First-principles data

- Si<sub>0.4375</sub>Ge<sub>0.5625</sub>/Si<sub>0.59375</sub>Ge<sub>0.40625</sub> heterojunction on a (110) Si<sub>0.5</sub>Ge<sub>0.5</sub> substrate: HSE06 with spin–orbit coupling electron barrier from the first layer into the second -0.0787 eV, hole barrier from the first layer into the second 0.128 eV, theoretical first layer's gap 0.953 eV, theoretical second layer's gap 1.00 eV
- GaAs<sub>0.125</sub>Sb<sub>0.875</sub>/Al<sub>0.875</sub>Ga<sub>0.125</sub>As<sub>0.125</sub>Sb<sub>0.875</sub> heterojunction on a (001) AlAs<sub>0.25</sub>Sb<sub>0.75</sub> substrate: HSE06 with spin–orbit coupling electron barrier from the first layer into the second 0.434 eV, hole barrier from the first layer into the second 0.371 eV, theoretical first layer's gap 0.581 eV, theoretical second layer's gap 1.39 eV
- KNbO<sub>3</sub>/LaAl<sub>0.5</sub>Y<sub>0.5</sub>O<sub>3</sub> heterojunction on a (001) SrTiO<sub>3</sub> substrate: a dielectric-dependent hybrid with spin–orbit coupling (remark: this method failed a lab check: barrier for electrons) electron barrier from the first layer into the second 3.77 eV
- In<sub>0.5</sub>Ga<sub>0.5</sub>P/In<sub>0.3125</sub>Al<sub>0.625</sub>Ga<sub>0.0625</sub>P heterojunction on a (001) GaAs substrate: HSE06 with spin–orbit coupling electron barrier from the first layer into the second -0.142 eV, hole barrier from the first layer into the second 0.301 eV, theoretical first layer's gap 1.94 eV, theoretical second layer's gap 2.10 eV